TiVO₃ in P2₁/m / LDA (remark: doubtful: it includes the strain energy of another functional's geometry) / formation energy: -2.90 eV atom⁻¹
Ti₃Ir₂NiSi₃ in P6̄2m / GGA-PBEsol / Debye temperature derived from elastic moduli: 410.2 K
FeCo5Pd in R3m, (11-20) surface, 6.3 Å film / r²SCAN / magnetic moment per atom: 1.79 μB per atom
ordered Zr₀.₇₅Ti₀.₂₅N in I4/mmm, Hf-on-Zr substitution (site 1 of 2), 16.7% Hf / r²SCAN / cell parameter a: 4.514 Å / c: 8.989 Å / mean dopant–neighbour distance over the 6 closest atoms: 2.226 Å / relative change in mean atomic volume: -0.505 %
InAl₃As₃Sb in P1, neutral Al vacancy (next to 3 As and 1 Sb), 32-atom cell, from the pure elements / GGA-PBEsol / defect formation energy: 3.35 eV
ZnHgGe2P2As2 in P1 / GGA-PBEsol / isotropic shear modulus μ (Hill approximation): 38.39 GPa / modulus of elasticity (Hill average): 97.72 GPa / maximum phonon frequency at Γ (simulation cell): 370.6 cm⁻¹ / alloy formation enthalpy from the Cc parent compounds ZnGePAs and HgGePAs: 7.074 meV atom⁻¹ / Poisson's ratio νH in the Hill approximation: 0.273 / vL (polycrystal): 4.606 km/s
NbRhNi2 in Pmmn, (001) surface, 9.2 Å film / GGA-PBEsol / work function: 4.64 eV
Mg2ScTaO6 in R3, neutral O vacancy (site 2 of 2), 40-atom cell, from the pure elements / r2SCAN+D3(BJ) / defect formation energy: 7.06 eV